Simulation summary

1. dissociation of gaseous Sb(OH)2⁻ into Sb(OH)⁻ and OH: ωB97M-V//ωB97X-D3(BJ) (remark: not checked against measurements) dissociation energy at 0 K 3.36 eV
2. an isolated pair of neutral La and Hf atoms, lowest electronic state found, relative to the separate atoms: scalar-relativistic MP2 (remark: not checked against measurements; lacks spin-orbit coupling, which matters here; far from CCSD(T), as second order isn't enough) interaction energy (1.8 Å apart) 6.983 eV